DFT results

When F solute at the Σ3 (111)[1-10] STGB in fcc Al (one impurity atom per 0.83 nm²) is calculated with r²SCAN (remark: not checked against measurements), the free-surface segregation energy from its most stable form, off the lattice sites beside an empty Al site, in bulk Al (negative if bound) (solute at its most stable site on either fracture surface) is -1.62 eV.